Computed values

Task: estimate the LAK result for a (100) slab of stishovite (SiO2) [P42/mnm, no. 136] (14.7 Å film) (remark: doubtful: it includes the strain energy of another functional's geometry).
Answer: surface energy 1.28 J/m2
Experiment gives SiO2 (amorphous) a mean surface energy of 0.27 J/m² (surface enthalpy).

Task: estimate the PET-OMat-S (machine-learned potential) result for a (110) slab of Cs2MoTlF6 [Fm-3m, no. 225] (13.5 Å film).
Answer: surface energy 0.18 J/m2

Q: What does LDA give for a (100) slab of rutile GeO2 [P42/mnm, no. 136] (4.4 Å film)?
A: The surface energy is 1.37 J/m2.

Q: What does PBE give for a (010) slab of Cu2InAlO4 [C2/m, no. 12] (6.1 Å film) (remark: doubtful: it includes the strain energy of another functional's geometry)?
A: The surface energy is 0.73 J/m2.

Q: What does PBEsol give for a (010) slab of Ge2BiSbTe5 [Cm, no. 8] (6.1 Å film)?
A: The surface energy is 0.17 J/m2.

Task: estimate the EAM (force field) result for a (100) slab of TiTa2W3 [P2/m, no. 10] (5.6 Å film).
Answer: surface energy 2.79 J/m2

Task: estimate the revPBE result for a (010) slab of Al3PAsSb [Cm, no. 8] (6.1 Å film) (remark: doubtful: it includes the strain energy of another functional's geometry).
Answer: surface energy 0.65 J/m2

Q: What does LDA give for a (11-20) slab of Al3BAs4 [R3m, no. 160] (9.6 Å film)?
A: The surface energy is 0.72 J/m2.

Task: estimate the PBEsol result for a (11-20) slab of ordered AlAs0.5Sb0.5 [P3m1, no. 156] (4.2 Å film).
Answer: surface energy 0.54 J/m2

Q: What does r2SCAN give for a (010) slab of NbTiO4 [Cmmm, no. 65] (6.8 Å film)?
A: The surface energy is 0.71 J/m2.

Task: estimate the PBE result for a (110) slab of Heusler ScCu2In [Fm-3m, no. 225] (8.9 Å film) (remark: doubtful: it includes the strain energy of another functional's geometry).
Answer: surface energy 1.26 J/m2

Task: estimate the optB88-vdW result for a (100) slab of NbP [I41md, no. 109] (6.7 Å film) (remark: doubtful: it includes the strain energy of another functional's geometry).
Answer: surface energy 2.73 J/m2

Q: What does PBEsol give for a (11-20) slab of SrZn2Sb2 [P-3m1, no. 164] (6.7 Å film)?
A: The surface energy is 0.54 J/m2.

Q: What does PBE give for a (11-20) slab of ordered AlP0.5As0.5 [R-3m, no. 166] (9.1 Å film)?
A: The surface energy is 0.80 J/m2.

Q: What does BLYP give for a (11-20) slab of In2Ga2AlSb5 [R3m, no. 160] (6.8 Å film) (remark: doubtful: it includes the strain energy of another functional's geometry)?
A: The surface energy is 0.30 J/m2.

Q: What does SevenNet-l3i5 (machine-learned potential) give for the (110) surface of BN [F-43m] (10.2 Å film)?
A: The surface energy is 2.22 J/m2.

Task: estimate the LDA result for a (11-20) slab of InGa2ScN4 [P3m1, no. 156] (8.4 Å film) (remark: doubtful: it includes the strain energy of another functional's geometry).
Answer: surface energy 1.59 J/m2

Q: What does EAM (force field) give for a (100) slab of D022 TaAl3 (15.3 Å film)?
A: The surface energy is 1.04 J/m2.

Task: estimate the r2SCAN result for a (010) slab of Cu2NiSn [P21/m, no. 11] (4.3 Å film) (remark: doubtful: it includes the strain energy of another functional's geometry).
Answer: surface energy 1.09 J/m2

Q: What does revPBE+U give for a (110) slab of chalcopyrite CuGaS2 [I-42d, no. 122] (7.6 Å film) (remark: doubtful: it includes the strain energy of another functional's geometry)?
A: The surface energy is 0.32 J/m2.

Q: What does PBEsol give for a (010) slab of ZrTiN2O [Cc, no. 9] (8.1 Å film) (remark: doubtful: it includes the strain energy of another functional's geometry)?
A: The surface energy is 1.40 J/m2.

Q: What does WC give for a (11-20) slab of Ga3PAsSb [P3m1, no. 156] (8.2 Å film) (remark: doubtful: it includes the strain energy of another functional's geometry)?
A: The surface energy is 0.58 J/m2.

Q: What does PBE give for a (001) slab of LaNiSi2 [Cmcm, no. 63] (8.2 Å film)?
A: The surface energy is 1.27 J/m2.

Task: estimate the PET-MAD-S 1.6 (machine-learned potential) result for a (11-20) slab of PdCoO2 delafossite (5.7 Å film).
Answer: surface energy 1.98 J/m2

Q: What does PBEsol give for a (100) slab of ZrTa2 [I4/mmm, no. 139] (5.0 Å film)?
A: The surface energy is 2.17 J/m2.

Q: What does SevenNet-l3i5 (machine-learned potential) give for a (11-20) slab of AlBN2 [P3m1, no. 156] (8.6 Å film)?
A: The surface energy is 0.68 J/m2.

Q: What does PBE give for a (10-10) slab of TiNb2CN2 [P-3m1, no. 164] (10.7 Å film)?
A: The surface energy is 2.30 J/m2.

Task: estimate the PBEsol result for a (110) slab of Pd [Fm-3m, no. 225] (12.5 Å film) (remark: doubtful: it includes the strain energy of another functional's geometry).
Answer: surface energy 1.99 J/m2
In experiments on Pd (fcc, Fm-3m), the mean surface energy is 2.1 J/m².

Q: What does LAK give for a (001) slab of tetrarooseveltite (BiAsO4) (8.7 Å film) (remark: doubtful: it includes the strain energy of another functional's geometry)?
A: The surface energy is 0.66 J/m2.

Task: estimate the PET-MAD-S 1.6+D3(BJ) (machine-learned potential) result for a (100) slab of Bi2NbVO8 [I-4m2, no. 119] (3.7 Å film).
Answer: surface energy 0.56 J/m2

Task: estimate the PBE result for a (110) slab of NaCl-type SnTe (11.3 Å film).
Answer: surface energy 0.32 J/m2

Q: What does MACE-MPA-0 (machine-learned potential) give for a (110) slab of chalcopyrite MgSiN2 (11.4 Å film)?
A: The surface energy is 2.26 J/m2.